PET-OMat-S (machine-learned potential) predicts that Nb2AlC MAX phase [P63/mmc] (+1.2% shear strain between [1-100] and [11-20]) has an E_strain of 0.664 meV/atom and a tangential stress of 1.214 GPa. PET-OMat-S (machine-learned potential) gives BaAuP [P-6m2] an elastic stiffness coefficient c44 of 26.43 GPa, a polycrystalline Poisson's ratio ν (Hill average) of 0.286, a longitudinal acoustic velocity (polycrystalline average) of 3.661 km s⁻¹, a vt (polycrystal) of 2.004 km s⁻¹ and a Debye temperature from elastic wave velocities of 223.3 K. r2SCAN+rVV10 gives Ga2P2SnO8 [P-3] a volume of 14.5 Å³/atom. LDA gives Ag3HfF7 [Cm] a calculated energy band gap of 1.44 eV. r²SCAN predicts that K2LaNb5O15 [P4/mbm] (remark: without LO-TO splitting) has a top zone-centre optical mode of 926 cm^-1. SevenNet-0 (machine-learned potential) predicts that Ca2Hf2Ni11Pd [I4/mmm] (remark: without LO-TO splitting) has a top zone-centre optical mode of 290 cm^-1. SCAN+rVV10 gives In2Al5As6Bi [R3m] (remark: doubtful: it includes the strain energy of another functional's geometry) a formation energy per atom of -0.38 eV/atom. PBEsol gives Fe4PtNi [P6/mmm] (+1% biaxial strain in the (0001) plane) a cell parameter a of 4.050 Å, a c of 4.907 Å, a volumetric mass density of 11.37 g/cm³, a mean nearest-neighbour distance of 2.377 Å, a shortest Pt–neighbor distance in the first coordination shell of 2.454 Å and a largest Pt–ligand distance in the first coordination shell of 2.656 Å. rev-vdW-DF2 predicts that Ge2SnCl7F [Cm] (remark: doubtful) has an electron effective mass of 0.80 m_0. BLYP predicts that MgZrN2 [P3m1] has a calculated lowest direct bandgap of 2.968 eV. r²SCAN gives SrCa4MgSe6 [C2/m] a volume of 26.1 Å³/atom. r²SCAN predicts that MgMn2Rh3 [P4/mmm] has a cell parameter a of 3.042 Å, a c of 9.170 Å, a volumetric mass density of 8.668 g/cm³ and a mean nearest-neighbour distance of 2.624 Å. PBEsol gives MnFeCo3Pt3 [P4mm] a DOS within ~0.2 eV of EF of 1.139 states/eV per atom, a spin polarisation near the Fermi level of -6.23 % and a max. atomic spin moment ms of 2.971 μ_B. PET-MAD-S 1.6 (machine-learned potential) predicts that Ta2NbIr3In3 [Amm2] (remark: without LO-TO splitting) has a top zone-centre optical mode of 235 cm^-1. r²SCAN predicts that Nb5Se4 [I4/m] (+2.25% [001]/[100] shear strain) has a DOS within ~0.2 eV of EF of 0.517 states/eV per atom, an E_strain of 2.271 meV/atom and a tangential stress of 1.692 GPa. PBEsol predicts that lithium niobate-type MgTiO3 ((0001) in-plane biaxial strain of -2%) has a mh* (harmonic average over directions) of 1.766 m_0, an E_strain of 9.812 meV/atom and a half-trace of the in-plane stress tensor (compression negative) of -7.899 GPa. LDA predicts that CrMnO2F2 [Cmmm] has a DOS within ~0.2 eV of EF of 0.313 states/eV per atom, a spin polarisation near the Fermi level of 100 % and a max. atomic spin moment ms of 4.048 μ_B. PET-OMat-S (machine-learned potential) predicts that Y2C3 [I-43d] (+2.4% uniaxial strain along [001], other dimensions held) has an E_strain of 5.592 meV/atom and a stress along the uniaxial loading direction (positive for tension) of 5.142 GPa. LDA predicts that MnSeO4 [Cmcm] has a magnetization M of 0.83 μ_B/atom. HSE06 predicts that GaAl3P2Sb2 [Cm] has a volume of 24.6 Å³/atom. PBEsol gives CsIBr6 [C2/m] a formation energy per atom of -0.70 eV/atom. PET-OMAD-S (machine-learned potential) gives CsGaCdCl6 [P312] an elastic stiffness coefficient c44 of 6.50 GPa, a polycrystalline Poisson's ratio ν (Hill average) of 0.336, a longitudinal acoustic velocity (polycrystalline average) of 2.913 km s⁻¹, a vt (polycrystal) of 1.448 km s⁻¹ and a Debye temperature from elastic wave velocities of 153.6 K. mBJ gives Na4AgI5 [R-3m] a calculated lowest direct bandgap of 4.088 eV. r²SCAN gives La4Pd3Rh [P-1] (+1% biaxial strain in the (001) plane) a DOS within ~0.4 eV of EF of 0.683 states/eV per atom, an E_strain of 1.274 meV/atom and a half-trace of the in-plane stress tensor (compression negative) of 0.794 GPa.